Calculated properties

crystal & space group & functional & cell volume per atom [A^3/atom] \\
\hline
MgZnPb6S6Se2 & Imm2 & HSE06 & 25.1 \\